Calculated properties

Within DFT-PBE, ZrTaVSi₆ in P2, monoclinic is found to have an electronic density of states near the Fermi level (within about 0.2 eV) of 0.278 states/eV per atom.